Computed values

- B4C in #8, carbon-site antimony (Sb(C)), Wyckoff 2a site, 6-fold coordinated by B, mean neighbour distance 1.74 Å: DD-RSH-CAM shortest Sb–B bond length, q = +1 1.94 angstrom, off-center distance of the Sb dopant, charge state +1 0.30 angstrom, shortest Sb–B bond length, q = -1 1.99 angstrom, off-center distance of the Sb dopant, charge state -1 0.39 angstrom